the junction between Sr0.5Pb0.5TiO3 and SrTiO3, pseudomorphic on SrTiO3(001) was studied in a dielectric-dependent hybrid with spin–orbit coupling (remark: this method failed a lab check: barrier for electrons), where its electron barrier from the first layer into the second equals 0.0679 eV.
Within r2SCAN+rVV10, Ti2Se(010) with a NdSe(100) overlayer is found to have a shortest distance across of 2.53 Å.
the junction between Ba0.5Sr0.5Sn0.25Ge0.75O3 and Ba0.5Sr0.5Sn0.25Ti0.75O3, pseudomorphic on Ba0.5Sr0.5Sn0.25Ge0.75O3(001) was studied in a dielectric-dependent hybrid with spin–orbit coupling, where its hole barrier from the first layer into the second equals 0.0444 eV, its theoretical first layer's gap equals 2.25 eV and its theoretical second layer's gap equals 3.65 eV.
Fm-3m Tl2PtCl6(111) on P63/mmc InGaO3(0001) was studied in r2SCAN+rVV10 with HSE06 band edges, where its valence offset (film less substrate) equals 0.684 eV and its conduction offset (film less substrate) equals -0.0522 eV.
Within r2SCAN+rVV10, SrTe(100) with a Ba2ZnAs2(010) overlayer is found to have a work of separation of 0.763 J/m², a shortest distance across of 3.37 Å and an interface dipole of -0.844 eV.
Within r2SCAN+rVV10, TiAlN2(110) [rock salt (100)] with a Sn(110) overlayer, fit 3 is found to have a work of separation of 1.05 J/m², a shortest distance across of 2.80 Å and a contact potential of 2.12 eV.
Si3Ge(110) [diamond structure (100)] with a CuMnAs(001) overlayer was studied in r2SCAN+rVV10, where its shortest distance across equals 2.32 Å and its interface dipole equals -0.552 eV.
BaF2(110) with a ScAlO3(001) overlayer was studied in r2SCAN+rVV10, where its work of separation equals 1.04 J/m², its shortest distance across equals 2.02 Å and its interface dipole equals 1.95 eV.
KLaS2(10-14) with a ScPt3(100) overlayer was studied in r2SCAN+rVV10 (remark: this method failed a lab check: work of separation), where its work of separation equals 1.32 J/m².
a Mg3La electrode on a-ZrO2 was studied in r2SCAN with HSE06 band edges (remark: a learned potential made the glass; doubtful), where its hole barrier equals 4.35 eV.
1L-PdSe2 supported on Au(100) was studied in r2SCAN+rVV10 with HSE06 band edges (remark: this method failed a lab check: a barrier's change between two contacts, against spectra), where its electron barrier equals 0.716 eV and its hole barrier equals 1.53 eV.
BaZrN2(001) with a Rh(100) overlayer was studied in r2SCAN+rVV10, where its shortest distance across equals 1.94 Å and its interface dipole equals 3.54 eV.
Within r2SCAN+rVV10, CaSe(100) with a TiN(100) overlayer (remark: this method failed a lab check: work of separation) is found to have a work of separation of 0.521 J/m².
Within r2SCAN+rVV10, Fm-3m Ir(110) on F-43m BAs(110) is found to have a shortest distance across of 2.03 Å and an interface dipole of 0.00484 eV.
Within r²SCAN, the (121) facet of AlLa3Ge (Pmc21) is found to have a surface energy of 0.9 J/m2.
Within r2SCAN+rVV10 with HSE06 band edges, Ag2BaSnS4(001)/NaF(100) is found to have a valence offset (film less substrate) of 3.39 eV and a conduction offset (film less substrate) of -4.13 eV.
Within r2SCAN+rVV10, P4132 Nb3Al2C(100) on Fm-3m ScN(100) is found to have a shortest distance across of 1.99 Å and an interface dipole of 0.590 eV.
CuAl2(211) with a TiC(100) overlayer was studied in r2SCAN+rVV10, where its work of separation equals 2.36 J/m², its shortest distance across equals 1.95 Å and its contact potential equals 0.342 eV.
P63/mmc Ti3SiC2(0001) on P-6m2 WC(10-11) was studied in r2SCAN+rVV10, where its work of separation equals 4.82 J/m², its shortest distance across equals 2.34 Å and its contact potential equals 0.605 eV.
Fm-3m NbC(100) on P42/mnm GeO2(100) was studied in r2SCAN+rVV10 (remark: this method failed a lab check: work of separation), where its work of separation equals 1.39 J/m².
P6/mmm ThNi2(0001) on I4/mmm MoSi2(110) was studied in r2SCAN+rVV10, where its work of separation equals 4.05 J/m², its shortest distance across equals 2.27 Å and its contact potential equals 0.630 eV.
BaSe(100) with a LuS(100) overlayer was studied in r2SCAN+rVV10, where its shortest distance across equals 3.10 Å and its interface dipole equals 0.275 eV.
Within r2SCAN+rVV10 with HSE06 band edges, Er2O2Se(0001)/WSe2(0001) (remark: 4f levels left out) is found to have a valence offset (film less substrate) of 0.419 eV and a conduction offset (film less substrate) of 1.98 eV.
Cu(110) with a TaB(010) overlayer, fit 4 was studied in r2SCAN+rVV10, where its work of separation equals 4.38 J/m², its shortest distance across equals 2.10 Å and its contact potential equals -0.487 eV.
GaP(100) with a RbLaO2(10-14) overlayer, fit 2 was studied in r2SCAN+rVV10, where its work of separation equals 1.17 J/m², its shortest distance across equals 1.90 Å and its interface dipole equals -3.21 eV.
Within r2SCAN+rVV10, Cu(001) deposited on tungsten carbide-type TaN(10−10) is found to have a work of separation of 2.11 J/m², a work of adhesion (at most twice the metal's surface energy) of 2.11 J/m², a contact angle of 87.6 degrees and a spacing of 1.90 Å.
a Zr(10-11)/SnF3(100) stack was studied in r2SCAN+rVV10 with HSE06 band edges (remark: this method failed a lab check: a barrier's change between two metals on one substrate), where its electron barrier equals 1.07 eV and its hole barrier equals 2.91 eV.
the junction between Zn0.375Cd0.625Se and Hg0.125Cd0.6875Mg0.1875S0.375Se0.625, pseudomorphic on InP(001) was studied in HSE06 with spin–orbit coupling, where its electron barrier from the first layer into the second equals -0.159 eV, its hole barrier from the first layer into the second equals 0.200 eV, its theoretical first layer's gap equals 1.62 eV and its theoretical second layer's gap equals 1.66 eV.
Fe4YSi2 (Pnnm) (no spin) was studied in r²SCAN, where its volume equals 13 Å³/atom.
Within r2SCAN+rVV10 with HSE06 band edges, InTaO4(010)/trigonal SiO2(10-10) is found to have a valence offset (film less substrate) of -0.534 eV.
an Y2C(10-14)/CaO(100) stack was studied in r2SCAN+rVV10 with HSE06 band edges (remark: this method failed a lab check: a barrier's change between two metals on one substrate), where its electron barrier equals 0.811 eV and its hole barrier equals 4.50 eV.
Within r2SCAN+rVV10, MgTiO3(01-12) with a Ti3AlC2(0001) overlayer is found to have a shortest distance across of 1.93 Å and an interface dipole of 1.75 eV.